First-principles data

When V2ReN2 [I4/mmm] is calculated with r2SCAN, the magnetic moment is 0.00 μB per atom.

When H₄I₅NSn₂ [#157] is calculated with r2SCAN, the magnetic moment is 0.00 μB per atom.

We ran r2SCAN on BaMgO₆SrW [#216] and found that its magnetic moment is 0.00 μB per atom.

We ran r2SCAN on Chevrel-phase Mo₆S₈Y [#148] and found that its magnetic moment is 0.00 μB per atom.

When Ba₂Cd [#139] is calculated with r2SCAN, the magnetic moment is 0.00 μB per atom.

We ran PBE on Al₂Ni₃V [#164] and found that its magnetic moment is 0.00 μB per atom.

When B₂KO₆Ta [#167] is calculated with r2SCAN, the magnetic moment is 0.00 μB per atom.

We ran r2SCAN on elpasolite F₆InK₂Na and found that its magnetic moment is 0.00 μB per atom.

When CrFeNiO4 (spinel, Fd-3m) is measured, the saturation moment per atom is 0.057 μB. When CrFeNiO₄ [#74] is calculated with r2SCAN+U, the magnetic moment is 0.00 μB per atom.

When As₂LiO₆Tl [#147] is calculated with r2SCAN+rVV10, the magnetic moment is 0.00 μB per atom.

We ran r2SCAN+D4 on BiFO [#63] and found that its magnetic moment is 0.00 μB per atom.

We ran HSEsol on Al₂Se₃SrTe [#5] and found that its magnetic moment is 0.00 μB per atom.

We ran PBE on Sb₄Se₃Sn₂Te₂ [#166] and found that its magnetic moment is 0.00 μB per atom.

We ran r2SCAN on CrFSrTe [#129] and found that its magnetic moment is 0.00 μB per atom.

We ran r2SCAN on B₂Ir₇Lu₃ [#166] and found that its magnetic moment is 0.00 μB per atom.

When AgAsCs₂Se₄ [#70] is calculated with PBE, the magnetic moment is 0.00 μB per atom.